Simulation summary

wurtzite AlN [P63mc], Zr on Al's site, charge -1, spin 1, about C3v symmetry, nucleus: N with 3 Al at 1.83 to 1.86 Å and 1 Zr at 2.14 Å, 2.14 Å from the atom with the most spin, mean of 3 alike by r2SCAN on HSE06 geometries → CQ(¹⁴N) -0.75 MHz, N↑ − N↓ in the atom's Voronoi cell 0.080 electrons
substitutional Mo on the Si site near the interface of amorphous SiO2 on monolayer MoS2, interface 2, depth 6.9 Å into a-SiO2, 4 oxygen neighbors by HSE06+D3(BJ) (remark: one site in one model) → net spin magnetic moment in charge state +1 1 Bohr magnetons, closest-neighbor bond length of the Mo atom, to O, charge state +1 1.797 Å, IAO charge of the Mo atom, charge state +1 1.82 e, largest local magnetic moment by Hirshfeld analysis, on Mo, charge state +1 0.77 Bohr magnetons
HCHO adsorbed on Ru(0001) precovered with 2.9 CH2CHCH2 per nm², 1.02 nm² cell by rev-vdW-DF2 → shortest C-Ru distance (adsorbate C, surface Ru) 2.15 Å, shortest H-Ru distance (adsorbate H, surface Ru) 1.88 Å, shortest O-Ru distance (adsorbate O, surface Ru) 2.06 Å, length of the longest C-H bond within the adsorbed species 1.20 Å, intra-adsorbate C–O bond length 1.36 Å
heavily selenium-doped InN (P63mc, 6.25% of the nitrogen replaced, 2.0×10²¹ dopant atoms/cm³), regularly spaced neutral dopants, constrained to the pristine r2SCAN cell, no SO coupling by r²SCAN (remark: the same calculation in HSE06 missed its lab check) → ΔEBM (pristine host, rigid-band model, equal electron density) 2.332 eV, electron optical mass (pristine host, rigid-band model, same carrier concentration) 0.576 m₀, unscreened free-carrier plasma energy from rigid filling of the undoped host's conduction bands to the same electron concentration 2.19 eV
diffusion of the Ru self-interstitial along the coincidence interface of RuAl(110) with N-terminated TiN(111), matched at 13:21 surface cells, rotated by 11.3°, TiN strained by 1.7% and -1.2% by GGA-PBEsol (remark: the same calculation in r2SCAN missed its lab check; an idealized interface; metastable, as the host can rebuild around the defect) → E_segr vs the same defect in bulk RuAl (<0 = bound) -1.86 eV
α-cristobalite SiO2(101) at a surface chlorine coverage of 4.9 nm⁻², O atom (in O3; bonded to O, and to Si of the surface) of reacted O3 (turned into ClO3 (with Cl from the slab, on Si)), surface concentration Γ = 0.61 nm⁻² by r2SCAN ΔSCF on r2SCAN+rVV10 geometries (remark: not checked against measurements; other products may be lower) → initial-state part of the O 1s XPS chemical shift relative to oxygen bonded to one neighboring oxygen in O3 vapor -1.03 eV
N at a subsurface interstitial site of the Al/Ir-terminated IrAl(110) surface, N adlayer at 5.9 at./nm² (3 at./cell), most weakly held atom buried at its energetically preferred site 2.15–4.3 Å down, rest of the layer still on the surface by rev-vdW-DF2 (remark: the layer reconstructs the surface, and other reconstructions may be lower; a whole plane shifted sideways, so it may depend on the slab's size) → z(N) − z(top atoms of clean surface) -3.19 Å, r(N–nearest Al) 1.93 Å, r(N–nearest Ir) 2.01 Å, d(N–N) to the nearest other atom of the adlayer 4.96 Å, net Bader charge of N -1.89 e
reaction MoO2(acac)2* + O* → MoO2(CH3C(O)CC(CH3)O)(acac)* + OH* on Mo(110) precovered with 4.6 O per nm², 1.75 nm² cell, acac: acetylacetonate by r2SCAN+rVV10//rev-vdW-DF2 (remark: the same calculation in rev-vdW-DF2 missed its lab check on clean surfaces' barriers; the clean surface's cell may differ in width) → ΔEa,app (covered − clean), with gas-phase reference states 0.81 eV
missing O atom with H added, near the boundary of amorphous Hf0.5Zr0.5O2 on amorphous SiO2, d_int = 0.3 Å (in a-Hf0.5Zr0.5O2, from interface #1) by r²SCAN (remark: one site in one model; a metastable level in HSE06; includes a wider rearrangement of the stack; its depth differs with its charge; the same calculation in HSE06 missed its lab check) → defect level (0/-1) above EV of a-Hf0.5Zr0.5O2 2.62 eV
the reaction ZrCpCl3* + Si* → ZrCpCl2* + SiCl* on Si-terminated ZrSi2(021) (axes c < a < b) by RPBE//rev-vdW-DF2 → activation barrier from reactants adsorbed at infinite separation 0.50 eV
beta-Ga2O3 [C2/m], Cr on Ga's site, octahedral Ga site, charge +1, 2 unpaired electrons, no free-carrier scattering, 1e20 defects/cm³ by PBEsol (partly with r2SCAN force constants) + T-matrix and Boltzmann transport (remark: the same calculation in r2SCAN missed its lab check on dopants that give free carriers; leaves out scattering by the defect's spin or reorientation; the change in the bonds probably reaches beyond the atoms calculated; the longest shear waves are probably too slow; sensitive to a small gap between the defect's levels) → ⟨τph-def⁻¹⟩ at 1 THz (mass difference only) 0.0059 ns⁻¹
fluorite CaF2, F_i-Y_Ca complex, most favourable atomic arrangement for each defect charge by HSE (remark: not checked against measurements) → ε(+/0) − Ev 1.41 eV, pressure coefficient of the (+1/0) charge transition level with respect to the valence band edge -20 meV/GPa, pressure coefficient of the depth of the (+1/0) charge transition level below the conduction band edge 96 meV/GPa